{"compound": "Zn2P2S6", "space_group": "C2/m", "method": "DFT-HSE06", "V/N [Å^3/atom]": 22}
{"compound": "U₅Si₄", "space_group": "C2/m, monoclinic", "method": "DFT-r2SCAN", "V/N [Å^3/atom]": 19}
{"compound": "Re₃Ni₃B₂P", "space_group": "P-62m, hexagonal", "method": "DFT-r2SCAN", "V/N [Å^3/atom]": 11}
{"compound": "Na₅FeO₃", "space_group": "Cmc2₁, orthorhombic", "method": "DFT-r2SCAN", "V/N [Å^3/atom]": 15}
{"compound": "LuCuMg₃S₅", "space_group": "P3m1, trigonal", "method": "HSEsol", "V/N [Å^3/atom]": 18}
{"compound": "TiPN₃", "space_group": "Pm, monoclinic", "method": "r2SCAN+rVV10", "V/N [Å^3/atom]": 13}
{"compound": "Tl₄CdF₆", "space_group": "R-3, rhombohedral", "method": "HSEsol", "V/N [Å^3/atom]": 21}
{"compound": "Lu₃RhO₆", "space_group": "R-3, rhombohedral", "method": "DFT-r2SCAN", "V/N [Å^3/atom]": 13}
{"compound": "Y2Mn2AsPO2", "space_group": "P4mm", "method": "DFT-r2SCAN", "V/N [Å^3/atom]": 17}
{"compound": "CuTaMo₂S₆", "space_group": "P6₃/mcm, hexagonal", "method": "DFT-PBE", "V/N [Å^3/atom]": 17}
{"compound": "YZnSb₂", "space_group": "P4/nmm, tetragonal", "system": "no spin", "method": "DFT-r2SCAN", "V/N [Å^3/atom]": 25}
{"compound": "MnCrIr₂O₅F₃", "space_group": "Pmn2₁, orthorhombic", "method": "r2SCAN+U", "V/N [Å^3/atom]": 11}